DFT results

At the HSE06, on the structure from r²SCAN+U, of the electrons alone, at long wavelengths level, Bi4Fe5LaO15 (space group No. 1) shows a birefringence of 0.120 and a refractive index of 2.479.